Calculated properties

formula  space group  case  method  result
SrO2  Cmcm  -  r2SCAN meta-GGA  length of lattice vector a 5.152 angstrom; unit-cell edge length b 8.271 angstrom; cell parameter along the c axis 4.893 angstrom
Ga₈Te₃Se₄S  P1, no. 1  -  rVV10  length of lattice vector a 3.952 angstrom; unit-cell edge length b 6.834 angstrom; cell parameter along the c axis 16.82 angstrom
barium gold antimonide Ba₂AuSb  P4/mmm, no. 123  Sr dopant on a Ba site, x_Sr = 6.25%  r2SCAN meta-GGA  length of lattice vector a 5.794 angstrom; cell parameter along the c axis 4.187 angstrom; mean dopant-site bond length (CN = 8) 3.494 angstrom; volume change per atom -0.818 %
intermetallic Ta₂MoRh₉  P4/mmm, no. 123  -  r2SCAN meta-GGA  length of lattice vector a 3.851 angstrom; cell parameter along the c axis 11.57 angstrom